DFT results

| compound | system | method | remark | result |
|---|---|---|---|---|
| Si(100)-(2×1):Cl with one Cl per dimer atom | etch step Cl2(g) → Cl (held as an anion, near the surface but with no covalent bond to it) + Cl (on the site's own Si and its neighbour Si), with the surface's Si-Si parted (the first reaction of Cl2 near the Si-Ge back bond of (*Ge)(*Si)(*SiCl)SiCl; Ge in place of one of the site's Si neighbours), cell area 1.18 nm² | r2SCAN+rVV10 | not checked against measurements | adsorption energy E_ads before reaction (negative = exothermic) -0.18 eV; ΔE (separated reactants → product) -0.25 eV |
| Ge(111), with one H on each top Ge atom | etch step (*Ge)3Ge(OH) + H2O(g) → (*Ge)2Ge(OH)2 + *GeH (H2O breaking the Ge-Ge back bond), 1.25 nm² cell | r2SCAN+rVV10 | not checked against measurements | adsorption energy E_ads before reaction (negative = exothermic) -0.40 eV; ΔE (separated reactants → product) 0.60 eV |
| fluorinated monoclinic HfO2(-111), with 18.3 F per nm² | ligand transfer F* + SiFCl3 → Cl* + SiF2Cl2, which hands Cl to a top Hf atom (originally bonded to 5 F and 3 O), 1.31 nm² cell | rev-vdW-DF2//r2SCAN+rVV10 | not checked against measurements; the starting site has a lower form; the surface is metastable, as it has a lower form | E_ads before reaction (negative = bound) -0.38 eV; ΔE_rxn (separated reactants → adsorbed products, before desorption) 0.11 eV; E_rxn for the most stable form of the surface found, isolated reactants to isolated products -0.08 eV |
| α-cristobalite SiO2(101) with 4.9 single Si-OH groups per nm² | reaction O-WCl4* + AlEt3 → O-WEtCl3* + AlEt2Cl (ligand swap with a co-reactant; following O-H* + WCl5 → O-WCl4* + HCl; the grafted W is bonded to one O and one OH of the surface), 1.63 nm² supercell | r2SCAN+rVV10 | not checked against measurements | E_ads before reaction (negative = bound) -1.32 eV; energy of the separated products relative to the separated reactants -0.80 eV; reaction energy from separated reactants to separated products, best site found -0.91 eV; ΔE_rxn from the separated reactants to the adsorbed products, prior to desorption -2.09 eV; desorption energy of the gaseous product 1.30 eV |
| H-covered AlN(0001)-2×2 with N adatoms | reaction Ga(C2H5)3(g) + H* → Ga(C2H5)2* + C2H6(g) (exchange with a surface group; the molecule's C atom bonds to the surface group's H atom, and the rest of the molecule stays on the surface) at a surface N adatom, 1.00 nm² cell | RPBE//r2SCAN+rVV10 | not checked against measurements | E_ads before reaction (negative = bound) 0.14 eV; energy of the separated products relative to the separated reactants -0.46 eV; ΔE_rxn from the separated reactants to the adsorbed products, prior to desorption -0.25 eV; desorption energy of the gaseous product -0.22 eV |
| β-Si3N4(0001) functionalized with 6.0 NH2 and 6.0 NH per square nanometer | reaction Ga-N-H* + BCl3 → Ga-N-BCl2* + HCl (next cycle's ligand exchange; following N-H* + GaMe3 → N-GaMe2* + CH4 and then N-GaMe2* + NH3 → N-GaMe(NH2)* + CH4 and then N-GaMe(NH2)* + NH3 → N-Ga(NH2)2* + CH4; the grafted Ga is bonded to one N and one NH2 of the surface), cell area 1.50 nm² | HSE06-D3(BJ)//r2SCAN+rVV10 with a ωB97M-V cluster correction | not checked against measurements | adsorption energy E_ads of the reactant (negative = exothermic) -2.28 eV; reaction energy with reactants and products at infinite separation -0.79 eV; energy of the adsorbed products relative to the separated reactants, prior to desorption -1.40 eV; desorption energy of the gas-phase product 0.62 eV |
| hydroxylated α-Al2O3(0001) with 15.3 bridging OH per nm² | reaction O-H* + GeF4 → O-GeF3* + HF (first ligand exchange), cell area 1.37 nm² | RPBE//r2SCAN+rVV10 | not checked against measurements | adsorption energy E_ads of the reactant (negative = exothermic) -0.22 eV; reaction energy with reactants and products at infinite separation 0.27 eV; overall reaction energy at the most favourable site found (isolated reactants → isolated products) 0.06 eV; energy of the adsorbed products relative to the separated reactants, prior to desorption 0.04 eV; desorption energy of the gas-phase product 0.23 eV |